formula; symmetry; case; functional; remark; result; experiment
PbZnS2; P-4m2; -; GGA-PBEsol; -; hole mass (harmonic mean over directions) 0.562 m_e; -
Ge2STe; R3m; +1% biaxial strain in the (0001) plane; GLLB-SC; -; hole mass (harmonic mean over directions) 0.154 m_e; -
BaMg2Sb2; P-3m1; -; LDA; -; hole mass (harmonic mean over directions) 0.223 m_e; -
cubic Na2S; -; at p = 2 GPa; GGA-PBEsol; doubtful; hole mass (harmonic mean over directions) 0.942 m_e; -
vacancy-ordered double perovskite SnCs2Cl6; Fm-3m; +0.5% (001) biaxial strain; r²SCAN; doubtful; hole mass (harmonic mean over directions) 1.901 m_e; -
HfSnS4; I-4; -; LDA; doubtful: it relaxed to a cell whose proportions differ from the given one's by over 8%; hole mass (harmonic mean over directions) 0.851 m_e; -
ZnTe; F-43m; -; GGA-PBE; -; hole mass (harmonic mean over directions) 0.194 m_e; hole mass 0.65 m_e (zincblende, 300 K)
Al2BP3; I-4m2; uniaxial [100] strain of -0.5%; optB86b-vdW; -; hole mass (harmonic mean over directions) 0.343 m_e; -
MgSiO3; R-3c; -; mBJ; doubtful; hole mass (harmonic mean over directions) 3.294 m_e; -
ordered Sn0.75Si0.25O2; Immm; -; r²SCAN; -; hole mass (harmonic mean over directions) 1.408 m_e; -
cubic BAs; F-43m; -1.5% biaxial strain in the (001) plane; GFN1-xTB (tight binding); -; "hole mass (harmonic mean over directions) 0.201 m_e; energy relative to the unstrained cell 6.176 meV/atom; mean in-plane stress, positive in tension -5.148 GPa"; -
zinc-blende BeS; F-43m; -; WC; -; hole mass (harmonic mean over directions) 0.454 m_e; -
beta-SrCN2; -; +1.6% (0001) biaxial strain, out-of-plane dimension fixed; mBJ; -; hole mass (harmonic mean over directions) 1.094 m_e; -
zinc-blende SiC; -; +2% uniaxial deformation along [110], cell otherwise fixed; WC; -; hole mass (harmonic mean over directions) 0.493 m_e; unstrained SiC (3C, F-43m): hole mass 0.45 m_e
α-BeSO4; -; +2.4% (001) biaxial strain, out-of-plane dimension fixed; GGA-PBEsol; doubtful; hole mass (harmonic mean over directions) 6.143 m_e; -
cubic AlAs; -; uniaxial [110] strain of -1.2%; r²SCAN; -; "hole mass (harmonic mean over directions) 0.287 m_e; energy relative to the unstrained cell 1.281 meV/atom; uniaxial stress, positive in tension -1.465 GPa"; -